Computed values

Within r²SCAN+rVV10 with HSE06 band edges, the KF(100)/SrTiO3(100) interface, fit 3 is found to have a valence offset (film less substrate) of -3.01 eV and a conduction offset (film less substrate) of 2.06 eV.
Within r²SCAN+rVV10 with HSE06 band edges, the ZnTe(110)/AgAlTe2(110) interface is found to have a valence offset (film less substrate) of 0.0374 eV and a conduction offset (film less substrate) of 0.109 eV.
Within r²SCAN+rVV10 with HSE06 band edges, the KF(100)/SnO(001) interface is found to have a valence offset (film less substrate) of -3.64 eV and a conduction offset (film less substrate) of 4.52 eV.
the BaF2(111)/CaI2(0001) interface was studied in r²SCAN+rVV10 with HSE06 band edges, where its valence offset (film less substrate) equals -2.01 eV and its conduction offset (film less substrate) equals 2.55 eV.